Simulation summary

Compound	Case	Functional	Shortest nonbonded Zr···H distance between adsorbate Zr and surface H [Å]	Largest change in zirconium-chlorine bond length on adsorption [Å]
ZrCl$_{4}$ adsorbed on 4H-SiC(000-1) with monolayer H termination of the top C atoms	adsorbed as the whole molecule, 1.02 per square nanometre	r2SCAN+rVV10	3.18	0.003